{"formula": "Pd8InAl2", "sg": "No. 12", "xc": "DFT (r2SCAN)", "formation enthalpy [eV per atom]": -0.63}
{"formula": "Y4HfN5", "sg": "No. 87", "xc": "PET-OMat-S (machine-learned potential)", "formation enthalpy [eV per atom]": -1.82}
{"formula": "Ca2ScO3", "case": "(001) film, about 10 Å thick ({110} on the underlying cubic axes)", "xc": "vdW-DF-cx", "calculated energy gap [eV]": 0.00}
{"formula": "HgGeSe(010) slab", "sg": "No. 11", "case": "4.0 Å thick film", "xc": "DFT (LDA)", "remark": "doubtful: it includes the strain energy of another functional's geometry", "surface energy σ [J m-2]": 0.36}
{"formula": "CdGa4Sb4S(11-20) slab", "sg": "No. 160", "case": "6.4 Å thick film", "xc": "hybrid DFT (HSE06)", "avg. NN distance r_NN [Å]": 2.561, "film thickness measured between the outermost atomic centers [Å]": 4.900, "shortest nearest-neighbor distance [Å]": 2.232}
{"formula": "CaCu2O4", "sg": "No. 88", "case": "substitutional Zn impurity at the Cu site (ZnCu), 1/8 substitution", "xc": "DFT (r2SCAN)", "net spin magnetisation per cell [μ_B]": 0.997, "largest on-site spin moment [μ_B]": 0.172}
{"formula": "RbNbOI4", "sg": "No. 2", "xc": "HSE06+D3(BJ)", "calculated energy gap [eV]": 1.15}
{"formula": "gamma-CuTi-type TiAg(101) slab", "case": "8.1 Å thick film", "xc": "rMS-RPBEl", "work function [eV]": 3.94}
{"formula": "Li2TeS3", "sg": "P21/c", "case": "(001) surface, 11.5 Å film", "xc": "DFT (PBEsol)", "ionization potential [eV]": 5.48}
{"formula": "MnFe2Ni3", "sg": "Amm2", "xc": "DFT (r2SCAN)", "electronic density of states near the Fermi level (within about 0.2 eV) [states/eV per atom]": 0.689, "spin polarisation near the Fermi level [%]": -55.69, "largest on-site spin moment [μ_B]": 3.547}
{"formula": "MgHg2ZnS4", "sg": "P3m1", "xc": "hybrid DFT (HSE06)", "a-axis length [Å]": 4.055, "c [Å]": 13.27}
{"formula": "SrCaInN(001) slab", "sg": "No. 63", "case": "9.9 Å thick film", "xc": "DFT (r2SCAN)", "electronic density of states near the Fermi level (within about 0.2 eV) [states/eV per atom]": 0.436}
{"formula": "InAlS2Se", "sg": "No. 36", "case": "nanosheet, thickness 1 layer", "xc": "PET-OMAD-S+D3(BJ) (machine-learned potential)", "formation enthalpy [eV per atom]": -0.75}
{"formula": "In6GaPAs6", "sg": "Imm2", "case": "neutral As vacancy (site 6 of 6), 28-atom cell", "xc": "hybrid DFT (HSE06)", "calculated widest band gap in the vicinity of the Fermi level [eV]": 0.409, "calculated E_LUMO − E_HOMO [eV]": 0.000}
{"formula": "YScSb2", "sg": "No. 164", "case": "neutral vacancy on the Sc sublattice (VSc), 36-atom simulation cell", "xc": "DFT (r2SCAN)", "average outward displacement of the defect's nearest neighbors [Å]": 0.047, "greatest distance moved by any host atom [Å]": 0.113}
{"formula": "MgAu2F8", "sg": "No. 12", "case": "substitutional Cl impurity at the F site (ClF) (site 1 of 3), 1/24 substitution", "xc": "r2SCAN+D3(BJ)", "ΔE_sub [eV]": 1.69}
{"formula": "AgIn5(110) slab", "sg": "No. 123", "case": "9.2 Å thick film", "xc": "r2SCAN+rVV10", "surface energy σ [J m-2]": 0.61}
{"formula": "Li2SrAsH(100) slab", "sg": "No. 63", "case": "6.3 Å thick film", "xc": "DFT (PBEsol)", "EA [eV]": 2.54}
{"formula": "BaCa", "sg": "No. 166", "case": "neutral antisite Ba on the Ca sublattice (BaCa), 32-atom simulation cell", "xc": "DFT (PBEsol)", "electronic density of states near the Fermi level (within about 0.4 eV) [states/eV per atom]": 1.475}
{"formula": "Sb2Se2S", "case": "nanosheet", "xc": "DFT (PBEsol)", "remark": "doubtful", "ionization potential [eV]": 5.34}
{"formula": "Li2SnGeS4", "sg": "No. 8", "case": "substitutional Si impurity at the Ge site (SiGe), 1/4 substitution", "xc": "r2SCAN+rVV10", "calculated widest band gap in the vicinity of the Fermi level [eV]": 2.265, "calculated E_LUMO − E_HOMO [eV]": 2.265}
{"formula": "WMo4S8Se2", "sg": "No. 8", "case": "substitutional Re impurity at the Mo site (ReMo) (site 3 of 4), 1/12 substitution", "xc": "rVV10", "remark": "doubtful: it relaxed to a cell whose proportions differ from the given one's by over 8%", "net spin magnetisation per cell [μ_B]": 0.434, "largest on-site spin moment [μ_B]": 0.157}
{"formula": "L12 CrCo3", "xc": "r2SCAN+rVV10", "remark": "doubtful: the cells may be in different spin or electronic states, so their differences needn't come from the stated change", "net magnetic moment μ [μ_B/atom]": 1.14}
{"formula": "Ti2ZrMoTe8", "sg": "P2/m", "xc": "r2SCAN+rVV10", "remark": "not the ground state", "cell volume per atom [Å3/atom]": 28.0}
{"formula": "Ti2Nb5Mo(100) slab", "sg": "No. 139", "case": "11.4 Å thick film", "xc": "r2SCAN+D3(BJ)-ATM", "surface energy σ [J m-2]": 2.43}
{"formula": "Ti5Ge3", "sg": "No. 162", "xc": "DFT (PBEsol)", "electronic density of states near the Fermi level (within about 0.4 eV) [states/eV per atom]": 0.741}
{"formula": "BaIrSbO6(11-20) slab", "sg": "No. 149", "case": "10.6 Å thick film", "xc": "vdW-DF-cx", "net magnetic moment μ [μ_B/atom]": 0.11}
{"formula": "CaPb2Br6", "sg": "No. 12", "case": "nanosheet, thickness 1 layer", "xc": "DFT (LDA)", "cleavage energy E_cl [J m-2]": 0.18}
{"formula": "CaTiF6(001) slab", "sg": "No. 225", "case": "12.3 Å thick film", "xc": "hybrid DFT (HSE06)", "calculated energy gap [eV]": 6.83}
{"formula": "Fe2NiPt4In", "sg": "Fmmm", "xc": "MACE-MPA-0 (machine-learned potential)", "bulk modulus B [GPa]": 187}
{"formula": "LaPtGe3(100) slab", "sg": "No. 10", "case": "12.7 Å thick film", "xc": "DFT (r2SCAN)", "electronic density of states near the Fermi level (within about 0.2 eV) [states/eV per atom]": 0.390}
{"formula": "CoTi2S4", "sg": "C2/m", "case": "(010) surface, 6.6 Å film", "xc": "DFT (r2SCAN)", "surface energy σ [J m-2]": 0.88}